a stack of MoSe2, WSe2 and MoSe2 (bottom to top) in AbA BcB CbC stacking, sites lettered from the bottom, anions in capitals, strained to a common lattice
functional: DFT-LDA
remark: not checked against measurements
energy of the valence band top measured from the vacuum level above: -5.192 eV
conduction-band minimum (CBM) measured from the upper-surface vacuum level: -4.235 eV

4-layer-thick MoS$_2$ sheet with the atomic-plane sequence AbA BaB AcA CaC, sites lettered from the bottom, anions in capitals
functional: rev-vdW-DF2
remark: not checked against measurements
energy of the valence band top measured from the vacuum level above: -5.586 eV
conduction-band minimum (CBM) measured from the upper-surface vacuum level: -4.612 eV

3-monolayer-thick WS$_2$ film stacked AbA/BcB/AbA, sites lettered from the bottom, anions in capitals
functional: r²SCAN+rVV10
remark: not checked against measurements
valence band edge E$_v$ at the zone centre relative to the vacuum above the top surface: -5.365 eV
layer-resolved VBM weight (layer 1, numbered bottom to top): 20 %
layer-resolved VBM weight (layer 2, numbered bottom to top): 60 %
layer-resolved VBM weight (layer 3, numbered bottom to top): 20 %
conduction band minimum at K relative to the top vacuum level: -3.988 eV
CBM weight on layer 1 from the bottom: 50 %

2L α-In$_2$Se$_3$ (AbBcA/BaCcB, tetrahedral sides outward), at -2% biaxial strain, sites lettered from the bottom, anions in capitals
functional: optB86b-vdW
remark: not checked against measurements; a layer's own planes slip at some shifts, so it may keep its form only by symmetry
energy of the valence band top measured from the vacuum level above: -5.047 eV
conduction-band minimum (CBM) measured from the upper-surface vacuum level: -4.491 eV

5-layer stack of BN in Ab Ca Bc Ca Ab stacking, sites lettered from the bottom, anions in capitals
functional: rev-vdW-DF2 with spin-orbit coupling
remark: not checked against measurements
K-point valence band edge referenced to the upper vacuum level: -5.813 eV
layer-resolved VBM weight (layer 1, numbered bottom to top): 0.00 %
layer-resolved VBM weight (layer 2, numbered bottom to top): 0.00 %
layer-resolved VBM weight (layer 3, numbered bottom to top): 100 %
layer-resolved VBM weight (layer 4, numbered bottom to top): 0.00 %
layer-resolved VBM weight (layer 5, numbered bottom to top): 0.00 %

monolayer WSe2 on a polar monolayer of α-In2Se3-type In2S3, 2×2 on √3×√3 cells, rotated by 30°, the polar layer strained to fit, the polar layer's dipole away from WSe2, which lies on its sixfold side
functional: optB86b-vdW
remark: not checked against measurements; rough, as the gap is nearly or fully closed
energy of the valence band top measured from the vacuum level above: -5.273 eV
conduction-band minimum (CBM) measured from the upper-surface vacuum level: -5.278 eV

6-layer stack of H-MoTe2 in AbA BcB CaC AbA BcB CaC stacking, sites lettered from the bottom, anions in capitals
functional: HSE06 on r²SCAN+rVV10 geometries
remark: not checked against measurements
K-point valence band edge referenced to the upper vacuum level: -5.208 eV
layer-resolved VBM weight (layer 1, numbered bottom to top): 0.00 %
layer-resolved VBM weight (layer 2, numbered bottom to top): 0.00 %
layer-resolved VBM weight (layer 3, numbered bottom to top): 0.00 %
layer-resolved VBM weight (layer 4, numbered bottom to top): 0.00 %
layer-resolved VBM weight (layer 5, numbered bottom to top): 1 %

antiparallel bilayer of CdI2-type PbCl2 on InSe in AbbA CbA stacking, sites lettered from the bottom, anions in capitals, strained to a common lattice
functional: optB86b-vdW
remark: not checked against measurements
energy of the valence band top measured from the vacuum level above: -5.947 eV
conduction-band minimum (CBM) measured from the upper-surface vacuum level: -4.656 eV

α-In$_2$Se$_3$-like Ga$_2$S$_3$ homobilayer in AbBcA BaCcB registry (bottom layer tetrahedral side down, top layer tetrahedral side up), sites lettered from the bottom, anions in capitals
functional: optB86b-vdW
remark: not checked against measurements
energy of the valence band top measured from the vacuum level above: -5.454 eV
conduction-band minimum (CBM) measured from the upper-surface vacuum level: -3.866 eV

monolayer NbOCl$_2$ in the NbOI$_2$ structure, relaxed from a polar start
functional: PBEsol with spin-orbit coupling
remark: not checked against measurements
S-point valence band edge referenced to the upper vacuum level: -5.929 eV
conduction band minimum at Y relative to the top vacuum level: -5.160 eV

a bilayer of MoSSe (Se-Mo-S from the bottom) on MoSe2 in AbA BaB stacking, sites lettered from the bottom, anions in capitals, strained to a common lattice
functional: optB86b-vdW
remark: not checked against measurements
energy of the valence band top measured from the vacuum level above: -6.017 eV
conduction-band minimum (CBM) measured from the upper-surface vacuum level: -4.838 eV

SnS-type monolayer SnS, at +2% strain along the armchair axis with the other axis held, relaxed from a polar start
functional: DFT (PBEsol)
remark: not checked against measurements
energy of the valence band top measured from the vacuum level above: -4.521 eV
conduction-band minimum (CBM) measured from the upper-surface vacuum level: -3.286 eV

a 4-layer stack of InSe in AbbA BccB CbbC BaaB stacking, sites lettered from the bottom, anions in capitals
functional: optB86b-vdW
remark: not checked against measurements
energy of the valence band top measured from the vacuum level above: -5.624 eV
conduction-band minimum (CBM) measured from the upper-surface vacuum level: -4.937 eV

a 4-layer stack of WSe2 in AbA BaB AcA CaC stacking, sites lettered from the bottom, anions in capitals
functional: r²SCAN+rVV10
remark: not checked against measurements
valence band edge E$_v$ at the zone centre relative to the vacuum above the top surface: -5.104 eV
layer-resolved VBM weight (layer 1, numbered bottom to top): 6 %
layer-resolved VBM weight (layer 2, numbered bottom to top): 33 %
layer-resolved VBM weight (layer 3, numbered bottom to top): 47 %
layer-resolved VBM weight (layer 4, numbered bottom to top): 14 %
conduction-band minimum (CBM) located 0.53 of the way from Γ to K, measured from the upper-surface vacuum level: -3.842 eV

an antiparallel bilayer of SnS2 on GaSe in AbbA CbA stacking, sites lettered from the bottom, anions in capitals, strained to a common lattice
functional: HSE06 on r²SCAN+rVV10 geometries
remark: not checked against measurements
E$_{VBM}$ relative to the top-surface vacuum level, at k = Γ + 0.24(K − Γ): -6.344 eV
layer-resolved VBM weight (layer 1, numbered bottom to top): 93 %
layer-resolved VBM weight (layer 2, numbered bottom to top): 7 %
conduction band edge at M with respect to the vacuum level above the slab: -5.024 eV
CBM weight on layer 1 from the bottom: 2 %
CBM weight on layer 2 from the bottom: 98 %

parallel bilayer of ZrS2 on H-MoTe2 in AbA BcA stacking, sites lettered from the bottom, anions in capitals, strained to a common lattice
functional: HSE06 on r²SCAN+rVV10 geometries
remark: not checked against measurements
K-point valence band edge referenced to the upper vacuum level: -5.388 eV
layer-resolved VBM weight (layer 1, numbered bottom to top): 100 %
layer-resolved VBM weight (layer 2, numbered bottom to top): 0.00 %
conduction band edge at M with respect to the vacuum level above the slab: -5.221 eV
CBM weight on layer 1 from the bottom: 2 %
CBM weight on layer 2 from the bottom: 98 %

monolayer GeSe in the SnS structure, at -2% strain along the armchair axis with the other axis held, relaxed from a polar start
functional: r²SCAN+rVV10
remark: not checked against measurements
valence band maximum relative to the vacuum above (at 0.78 of the way from Γ to X): -4.799 eV
conduction-band minimum (CBM) located 0.80 of the way from Γ to Y, measured from the upper-surface vacuum level: -3.378 eV

monolayer InSe on a polar monolayer of α-In2Se3-type Al2Te3, 1×1 on 1×1 cells, the polar layer strained to fit, the polar layer's dipole away from InSe, which lies on its sixfold side
functional: r²SCAN+rVV10
remark: not checked against measurements
valence-band maximum (VBM) aligned to the vacuum above the slab (at a fraction 0.26 of the Γ→M line): -5.716 eV
layer-resolved VBM weight (layer 1, numbered bottom to top): 100 %
layer-resolved VBM weight (layer 2, numbered bottom to top): 0.00 %
conduction band edge at M with respect to the vacuum level above the slab: -4.669 eV
CBM weight on layer 1 from the bottom: 96 %
CBM weight on layer 2 from the bottom: 4 %

bilayer of α-In2Se3-type In2S3 (fourfold side down) on α-In2Se3-type In2S3 (fourfold side up) in AcBbA CbBaC stacking, sites lettered from the bottom, anions in capitals
functional: optB86b-vdW
remark: not checked against measurements; a layer's own planes slip at some shifts, so it may keep its form only by symmetry
energy of the valence band top measured from the vacuum level above: -7.154 eV
conduction-band minimum (CBM) measured from the upper-surface vacuum level: -6.232 eV

monolayer SnS$_2$ on monolayer HfS$_2$ in antiparallel AbC AcB stacking, sites lettered from the bottom, anions in capitals, strained to a common lattice
functional: r²SCAN+rVV10
remark: not checked against measurements
valence band edge E$_v$ at the zone centre relative to the vacuum above the top surface: -6.750 eV
layer-resolved VBM weight (layer 1, numbered bottom to top): 99 %
layer-resolved VBM weight (layer 2, numbered bottom to top): 1 %
conduction band edge at M with respect to the vacuum level above the slab: -5.160 eV
CBM weight on layer 1 from the bottom: 1 %
CBM weight on layer 2 from the bottom: 99 %

3-layer stack of GaS in AbbA BccB AbbA stacking, sites lettered from the bottom, anions in capitals
functional: DFT-LDA
remark: not checked against measurements
energy of the valence band top measured from the vacuum level above: -5.882 eV
conduction-band minimum (CBM) measured from the upper-surface vacuum level: -4.143 eV

antiparallel bilayer of GaSe in AbbA BaaB stacking, sites lettered from the bottom, anions in capitals
functional: r²SCAN+rVV10
remark: not checked against measurements
E$_{VBM}$ relative to the top-surface vacuum level, at k = Γ + 0.14(K − Γ): -5.745 eV
layer-resolved VBM weight (layer 1, numbered bottom to top): 50 %
layer-resolved VBM weight (layer 2, numbered bottom to top): 50 %
zone-center conduction-band minimum (CBM) measured from the upper-surface vacuum level: -3.681 eV
CBM weight on layer 1 from the bottom: 50 %
CBM weight on layer 2 from the bottom: 50 %

bilayer of α-In2Se3-type Ga2Se3 (fourfold side up) on α-In2Se3-type Ga2Se3 (fourfold side down) in AbBcA CaBbC stacking, sites lettered from the bottom, anions in capitals
functional: rev-vdW-DF2 with spin-orbit coupling
remark: not checked against measurements
valence-band maximum (VBM) aligned to the vacuum above the slab (at a fraction 0.29 of the Γ→M line): -5.032 eV
layer-resolved VBM weight (layer 1, numbered bottom to top): 50 %
layer-resolved VBM weight (layer 2, numbered bottom to top): 50 %
zone-center conduction-band minimum (CBM) measured from the upper-surface vacuum level: -4.335 eV
CBM weight on layer 1 from the bottom: 50 %
CBM weight on layer 2 from the bottom: 50 %

stack of MoS2, WS2 and WS2 (bottom to top) in AbA BcB CaC stacking, sites lettered from the bottom, anions in capitals, strained to a common lattice
functional: rev-vdW-DF2
remark: not checked against measurements
energy of the valence band top measured from the vacuum level above: -5.498 eV
conduction-band minimum (CBM) measured from the upper-surface vacuum level: -4.518 eV